Simulation summary

LAK on r2SCAN geometries gives a Zn atom (bonded to 4 O; 3.65 Å from the defect) at an O vacancy (charge +2; the missing O was bonded to 1 Ga and 2 Zn; nearest metals Ga at 1.9 Å, Zn at 2.6 Å, Zn at 3.0 Å, Ga at 3.0 Å and Zn at 3.6 Å) in non-crystalline Ga-Zn oxide of metal composition Ga:Zn = 1:2 (remark: such values missed their lab check; a learned potential made the glass) a quadrupole coupling C_Q of ⁶⁷Zn of -17.8 MHz.
DFT-r2SCAN gives a Zn atom (bonded to 4 O; to 5 O without the defect; 3.80 Å from the defect) at interstitial H (charge -1; as a hydroxyl; nearest metals Zn at 2.4 Å, Zn at 2.4 Å, In at 2.6 Å, In at 2.7 Å and Zn at 2.7 Å) in non-crystalline In-Zn oxide of metal composition In:Zn = 1:2 (remark: such values missed their lab check; a learned potential made the glass; it may ionize in a larger cell; metals trap two of the electrons, and in HSE06 such forms are almost never as stable as charge +1; includes a lasting rearrangement of the glass) a quadrupole coupling C_Q of ⁶⁷Zn of 23.6 MHz and a field-gradient asymmetry η of 0.69.
DFT-r2SCAN predicts that a Zn atom (bonded to 4 O at 1.96 to 2.06 Å) (the higher in coupling of 2 such) in non-crystalline In-Zn oxide of metal composition In:Zn = 1:5 (defect-free, melt-quenched sample 4) (remark: such values missed their lab check; a learned potential made the glass) has a quadrupole coupling C_Q of ⁶⁷Zn of 46.8 MHz and a field-gradient asymmetry η of 0.04.
LAK on r2SCAN geometries predicts that a Zn atom (bonded to 4 O; 3.84 Å from the defect) at an O vacancy (charge 0; the missing O was bonded to 3 Ga; nearest metals Ga at 1.5 Å, Ga at 1.9 Å, Ga at 2.1 Å, Zn at 3.2 Å and Zn at 3.6 Å) in non-crystalline Ga-Zn oxide of metal composition Ga:Zn = 1:1 (remark: such values missed their lab check; a learned potential made the glass; includes a lasting rearrangement of the glass; the sign means little, as η is near 1) has a quadrupole coupling C_Q of ⁶⁷Zn of -29.0 MHz.